Computed values

| crystal | system | method | P 2p3/2 binding energy shift relative to P bonded to 3 H in gas-phase PH₃ [eV] |
|---|---|---|---|
| gaseous phosphorus trifluoride (PF3) | P atom (bonded to 3 F), isolated molecule | CCSD(T) with a fixed core hole on r²SCAN+rVV10 geometries | 4.72 |